DFT results

film of rhombohedral MgTiO<sub>3</sub>(01-12) on orthorhombic CaMnO<sub>3</sub>(010) | r2SCAN+rVV10 | work of separation 2.87 J m⁻² | shortest film–substrate distance 1.85 angstrom | interface dipole barrier -1.49 eV